First-principles data

Sb on Si's site next to interstitial F in diamond cubic Si (space group Fd-3m) (in its lowest form at each charge) was studied in DFT-HSE06, where its P_min (q = 0), lowest principal value of the elastic dipole tensor P_ij (P > 0 for expansion) equals 11.3 eV, its intermediate eigenvalue of the elastic dipole tensor in charge state 0 (positive for lattice expansion) equals 11.6 eV and its largest principal value of the elastic dipole tensor in charge state 0 (positive for lattice expansion) equals 11.6 eV.
Within transition-state theory on optB88-vdW//r2SCAN+rVV10, H2 adsorbed on a full inhibitor layer of hexafluoroacetylacetone (enol) (bound by Hhfac → C5HO2F6* + ½ H2; 2.6 per nm²) on clean Mo(110) surface (1.54 nm² surface unit cell, gas-phase pressure of 10 Pa) (remark: r2SCAN+rVV10 missed its lab check on layers' densities and losses) is found to have a log10 of the equilibrium site occupancy (fraction of sites) by the intact molecule at 250 °C, neglecting reactions of -7.8.
An O atom (bonded to 2 In and 2 Ga; 2.62 Å from the defect) at interstitial H (charge -1; as H on metal; nearest metals Zn at 1.6 Å, In at 1.9 Å, Ga at 2.8 Å, In at 2.9 Å and In at 2.9 Å) in a-In–Ga–Zn–O with cation ratio In:Ga:Zn = 1:2:1 was studied in LAK on r2SCAN geometries (remark: such values missed their lab check; a learned potential made the glass; usually not the lowest form at this charge; the sign means little, as η is near 1), where its ¹⁷O quadrupole coupling constant (C_Q) equals -2.75 MHz.
Within ωB97M-V/SMD//B3LYP-D4, the first transition state in the aqueous oxidation of the Si-Si bond of SiH2(SiH3)-SiH3 (a cluster model of silicon) by H2O2 with F⁻ (3 further explicit waters, etchant at 1 mol/L, its parts already together, multistep oxidation; at this point: Si-O forms and 2 H transfers) is found to have a Wiberg bond order (WBO) of the silicon–silicon bond to the leaving group of 0.97, an IAO atomic charge at the Si centre of 0.17 e and an IAO atomic charge on the departing Si atom of 0.47 e.
Within ωB97X-D3(BJ), the transition state for the gas-phase addition reaction MoOCl₃ + H₂ → MoH(OH)Cl₃ (S = 1/2 pathway) is found to have an imaginary frequency magnitude of 1489 cm^-1, a bond length d_Mo–H of the additional bond between the two reacting species of 1.87 Å, a Mayer bond order of the additional Mo–H bond between the two reactants of 0.22, a Hirshfeld charge of the first reactant fragment of -0.07 e and an α minus β electron population on the first reactant's atoms of 1.00.
a short-circuited Pt(111)/wurtzite Al₀.₆₇Sc₀.₃₃N(0001)/Pt(111) capacitor (8 cation planes thick, ordered alloy with zigzag chains of the rarer cation, fcc Pt strained to fit the film, abrupt single-domain model, with 1/3 N removed and 1/3 O added for each outermost cation at its top interface, polarized toward the top interface) was studied in RPBE on r2SCAN+rVV10 geometries (remark: the same calculation in HSE06 missed its lab check), where its Schottky barrier for electrons Φ_Bn (P away from the contact) equals 1.59 eV, its n-type SBH (polarization into the interface) equals 1.29 eV, its hole Schottky barrier height with polarization pointing away from the interface equals 1.29 eV and its φ_Bp at the interface where P points from the film into the electrode equals 1.59 eV.
Within DFT-HSE06, Si incorporated on the Hf sublattice in monoclinic hafnium dioxide (space group P2₁/c) (μ_tot(q = +1) = 1 μB, μ_tot(q = 0) = 0 μB) (remark: such barriers missed their lab check, and real ones can be far lower) is found to have a classical barrier to electron trapping by the defect in charge state +1, from configuration-coordinate curves of 1.30 eV.
YCu₂Si₂ (space group I4/mmm) (r2SCAN-optimized geometry) was studied in DFT-HSE06, where its ρλ along the a axis at constant λ equals 17.4 ×10⁻¹⁶ Ω m², its ρ₀λ product along c (constant mean free path approximation) equals 15.0 ×10⁻¹⁶ Ω m² and its resistivity-mean free path product ρλ in the constant-λ approximation (from the orientationally averaged conductivity) equals 16.5 ×10⁻¹⁶ Ω m².
Within rev-vdW-DF2, the reaction Ni(CH₃C(O)CC(CH₃)O)* → Ni* + CH₃C(O)CC(CH₃)O* on Al/Ni-terminated NiAl(110) (remark: this method missed its lab check; no saddle was found on the path) is found to have a forward barrier on the proposed reaction coordinate, measured from the adsorbed reactant of 0.39 eV.
Within DD-r2SCAN, Nb incorporated on the Zr sublattice in monoclinic zirconium oxide (space group P2₁/c) (lowest-energy structure taken separately for each charge) (remark: the supercell may bias an open shell's anisotropy; not checked against measurements) is found to have a P_min (q = 0), lowest principal value of the elastic dipole tensor P_ij (P > 0 for expansion) of -5.2 eV, an intermediate eigenvalue of the elastic dipole tensor in charge state 0 (positive for lattice expansion) of -2.6 eV and a largest principal value of the elastic dipole tensor in charge state 0 (positive for lattice expansion) of -0.8 eV.
Within r2SCAN+rVV10, the reaction W(CO)6 → W(CO)5* + CO at a full inhibitor layer of (dimethylamino)trimethylsilane (bound by SiMe3(NMe2) + H* → SiC3H9* + C2H7N; 2.8 per nm²) on amorphous SiO₂ surface bearing 4.1 OH groups per nm² (supercell area of 1.45 nm²) (remark: an unconfirmed saddle; one patch of a glass that a learned potential made; the slab has a lower form) is found to have a transition-state W–O distance (reacting atoms) of 3.73 Å and a transition-state W–C distance (reacting atoms) of 3.86 Å.
the gas-phase DEA reaction CH₂BrI + e⁻ → CH₂Br⁻ + I was studied in CCSD(T)//ωB97X-D3(BJ) (remark: not checked against measurements), where its thermochemical onset at 0 K equals 1.20 eV.